Computed values

## orthorhombic AlRb<sub>2</sub>H<sub>2</sub>F<sub>3</sub> [Cmmm, #65], (201) surface plane
DFT (r2SCAN) results
surface energy: 0.27 J/m2